First-principles data

Y5BiSb4 in I4/m by r2SCAN => incompressibility 63 GPa
Sc2CuAs in Cmcm by r2SCAN => elastic shear modulus 34 GPa, tensile modulus 90 GPa
6H-silicon carbide by the study of doping limits (r2SCAN, against HSE06's band edges) => depth of the n-type pinning level below the bottom of the conduction band -1.55 eV, p-type doping limit above the VBM -0.63 eV
La2Mg16Al in R3m, H_i by r2SCAN => single-atom hydrogen binding energy in the host 0.12 eV, V(host + one H atom) − V(host) -1.9 Å³, difference in total cell magnetic moment (with minus without one interstitial H atom) 0.00 μ_B
CoAu7As16 in P1 by r2SCAN => incompressibility 65 GPa
ScHf2NbC3N in R3m by r2SCAN => mean atomic volume 11.9 Å3/atom
MgPdTe in F-43m by r2SCAN => incompressibility 83 GPa
FrTh2As3 in P6_3/mmc by r2SCAN+rVV10 => density ρ 7.62 g cm⁻³, decomposition energy ΔEd (compound minus competing phases) 15 meV/atom
alpha-zirconium monosilicide by r2SCAN => direction-averaged CLTE at room temperature (full QHA with r2SCAN) 7.7 ppm/K, fraction of the positive contribution to thermal expansion canceled by modes with negative Grüneisen parameters at room temperature (r2SCAN) 0.00 %; vs observed: ZrSi (phase not stated): linear thermal expansion coefficient 8.3 10⁻⁶/K
Bi2O2(SO4) in C2/c by r2SCAN => elastic shear modulus 40 GPa, tensile modulus 106 GPa
La5Ge3 in C2/m by r2SCAN (remark: the magnetic order is undecided) => max. atomic moment 0.10 μ_B, magnetization 0.00 T, abs((N_↑ − N_↓)/(N_↑ + N_↓)) at EF 0.00 %
Ag3Ga2(AsO4)3 in Ia-3d by r2SCAN => net spin moment 0.00 Bohr magnetons per atom
Ba4Sc2Hf2O11 in P4/mmm by HSE06 => theoretical smallest valence-to-conduction band separation at the same k-point 3.22 eV, density ρ 6.79 g cm⁻³, decomposition energy ΔEd (compound minus competing phases) 23 meV/atom
TcSb2 in Pnnm by r2SCAN => density ρ 8.42 g cm⁻³, decomposition energy ΔEd (compound minus competing phases) 38 meV/atom, energy of cohesion 3.84 eV per atom, total DOS at the Fermi energy 0.31 per eV per atom
SrNb2O4 in Pnma by r2SCAN (remark: the magnetic order is undecided) => max. atomic moment 0.20 μ_B, magnetization 0.00 T, abs((N_↑ − N_↓)/(N_↑ + N_↓)) at EF 0.00 %, min(E_non-FM) − EFM -1 meV per magnetic atom
Ho2Rh12As7 in P-3 by r2SCAN (remark: 4f moments left out) => net spin moment 0.00 Bohr magnetons per atom
Sr18AgAu32 in Pmm2 by r2SCAN+rVV10 => net spin moment 0.00 Bohr magnetons per atom
AcSBr in R-3m by r2SCAN+rVV10 => average surface energy of the equilibrium crystal shape 0.32 J/m^2, area fraction of the dominant facet family in the Wulff shape 51 %, flatness of the minimum-surface-energy crystal shape 2.26, elongation ratio of the Wulff shape 1, formation energy of a 5 nm nanoparticle -2.375 eV per atom
CsLuAu2Sb2 in P63/mmc by r2SCAN => E_f -0.75 eV per atom
Sr3Bi4O13 in R3m by HSE06 => theoretical band gap 0.00 eV
Hf5Ta2W2C9 in P-3m1 by r2SCAN => mean atomic volume 11.6 Å3/atom
ordered TaCoGe0.5Si0.5 in P2_1/m, (10-1) surface plane, spin-unpolarized by r2SCAN => surface energy per unit area 2.60 J/m^2
Cs10LaIr9O30 in R-3m by r2SCAN => net spin moment 0.00 Bohr magnetons per atom
Y3Ge5Br in Pmmn, (001) surface plane by PBEsol => work function φ 3.38 eV
strontium scandate in Cmcm by HSE06 => theoretical smallest valence-to-conduction band separation at the same k-point 4.58 eV, theoretical band gap including spin-orbit coupling 4.46 eV
SrGa4O7 in C2/c by HSE06 => E_f -2.19 eV per atom
(As2H4)(H2S)6(As4S4)4 in P1 by DD-RSH-CAM with r2SCAN's spin-orbit coupling => theoretical band gap 3.21 eV
LaFe4P2 in P4_2/mnm, (211) surface plane by r2SCAN => work function φ 3.62 eV
alpha-Bi2O2(SeO3), Pb_Bi by r2SCAN+rVV10, against HSE06's band edges => deepest defect transition level, from the nearer of the VBM and CBM 1.14 eV, depth of the donor charge transition level from the CBM 2.92 eV, acceptor transition level of the dopant relative to the valence-band maximum 1.14 eV
InBO2 in R-3 by r2SCAN => elastic shear modulus 24 GPa, tensile modulus 58 GPa
Pd3PtInAl in Pmn2_1, (120) surface plane by RPBE (remark: on (120), C next to Pt, O to Al and Pd) => dissociative adsorption barrier of gas-phase CO2 (RPBE) 0.51 eV, RPBE energy of the CO2 dissociation transition state relative to the gas-phase molecule and clean surface 0.51 eV
Th7UCo4Si10 in Amm2 by r2SCAN (remark: the magnetic order is undecided) => max. atomic moment 2.20 μ_B, magnetization 0.04 T, abs((N_↑ − N_↓)/(N_↑ + N_↓)) at EF 19 %, min(E_non-FM) − EFM 3 meV per magnetic atom